DFT results

formula	system	method	remark	transition-state O–H bond length for the bond being broken [Å]	O–H distance in the transition state, forming bond [Å]	rigid-slab imaginary frequency at the first-order saddle point, given as a positive number [cm^-1]	net Bader charge on the adsorbate in the activated complex [e]	ZPVE correction to the forward barrier height [eV]
hydrogen abstraction from HCOOH* by acac*, yielding HCOO* and Hacac*, on Ir(100)	Hacac: acetylacetone (enol), acac: acetylacetonate	rev-vdW-DF2	the barrier may be too low, as DFT didn't follow the whole path	1.31	1.16	690	-1.15	-0.10